First-principles data

Compound; Symmetry; System; Functional; Remark; Result
(001)-oriented CuCl2 surface; -; reaction Cu(NMe2)* + Cl* + HNMe2(g) → Cu(NMe2)2* + HCl(g) at a top Cu atom (originally bonded to 4 Cl), 1.67 nm² cell; rev-vdW-DF2//r²SCAN+rVV10; "not checked against measurements; a lower magnetic state may exist; a state may be metastable; another spin state is close in energy; its electronic state is in doubt"; reaction energy for uptake of the ligand 0.67 eV
amorphous indium gallium oxide with an atomic In:Ga ratio of 2:1; -; "O atom (bonded to 2 In and 1 Ga; 3.16 Å from the defect) at interstitial H (charge -1; as a hydroxyl; nearest metals Ga at 2.4 Å, In at 2.7 Å, In at 2.8 Å, Ga at 2.8 Å and In at 3.0 Å)"; DFT (r2SCAN); "such values missed their lab check; a learned potential made the glass; it may ionize in a larger cell; metals trap two of the electrons, and in HSE06 such forms are almost never as stable as charge +1"; "oxygen-17 quadrupolar coupling C_Q 3.44 MHz; asymmetry ηQ of the quadrupole coupling tensor 0.10"
monoclinic hafnia; P2_1/c; Ca_Hf–S_O center, charge -1, spin 1/2, on the O site with 3 Hf at a mean 2.08 Å, about C1 symmetry, nucleus: S with 2 O at 2.35 to 2.57 Å, 3 Hf at 2.43 to 2.75 Å and 1 Ca at 2.90 Å, part of the defect and with the most spin; hybrid DFT (HSE06); "this charge is never the stable one; the isotropic part lacks core polarization"; "A_iso(³³S) 27.6 MHz; dipolar part T of the ³³S hyperfine tensor (A∥ = A_iso + 2T) 62.9 MHz"
the aqueous cleavage of the Sn-O bond of Sn(OH)3-OSi(OH)3 (a cluster model of a silicate of Sn) by HF with H3O⁺; -; 3 further explicit waters, etchant at 1 mol/L, its parts already together, a path on which the metal first binds the new group; ωB97M-V/C-PCM//B3LYP-D4; "this method missed its lab check; the metal has fewer neighbors than in many solids, so may react far more easily than its film; the metal may hold too few waters; ωB97M-V's barriers on metals are below measured ones; forms with a further bridge, which can be much lower, were left out"; "free energy of activation ΔG_act (25 °C, max. rise from reactants or any prior minimum) 63.0 kJ mol⁻¹; log10(k_Eyring/s⁻¹) per bond at 25 °C with 1 mol/L pre-associated etchant 1.8"
[Co(H2O)6]²⁺ + C8H4O4²⁻ = [Co(C8H4O4)(H2O)5] + H2O (aqueous); -; ligand, in any protonation state: phthalate; ωB97M-V/C-PCM//B3LYP-D4 with no outer waters; the same calculation in ωB97M-V/SMD missed its lab check; lg K for complex formation at 25 °C 19.9
ordered Hf0.5Zr0.5O2; Pc; Y_Hf center, polar orthorhombic phase, Hf and Zr in alternate (001) planes, charge 0, spin 1/2, about C1 symmetry, nucleus: Zr with 7 O at 2.05 to 2.23 Å, 3.16 Å from the atom with the most spin; r²SCAN on HSE06 geometries; "a lower, rearranged state exists; the defect's images may have set the spin's place; the isotropic part is numerically unsure by about 3 MHz; the isotropic part lacks core polarization; in a test radical the isotropic part was over 25% off the all-electron value"; isotropic ⁹¹Zr HFCC 3.28 MHz
scandium trialuminide (Al3Sc); Pm-3m; L12 structure, in biaxial tension in (100), equal strains in the plane, free along its normal; DFT (r2SCAN); past the first instability in r2SCAN; "ΔV/V0 at 10% biaxial strain 14.1 %; ΔV/V0 at 10.5% biaxial strain 14.4 %; ΔV/V0 at 11% biaxial strain 11.8 %; ΔV/V0 at 12% biaxial strain 10.4 %"
SiO2/Si(001) stack (structure 2); -; "O atom (bonded to 2 Si at 1.61 Å with an angle of 128°; 2.3 Å from the defect's centre; 0.1 Å into the amorphous SiO2 from the interface) at a regular Si-Si bond with added Cl (charge 0; spin moment 1 μB; 1.0 Å into the Si from the interface) in a stack"; PBEsol ΔSCF on HSE06 geometries; "atoms' shifts narrowly missed their lab check; one small model of the interface; the named bond stays whole, and another breaks"; "initial-state term of the O 1s XPS chemical shift, measured from the mean peak position within the amorphous SiO2 layer of the model without the defect 0.02 eV; final-state contribution to the O 1s core-level shift relative to the mean line inside defect-free amorphous SiO2 -0.71 eV"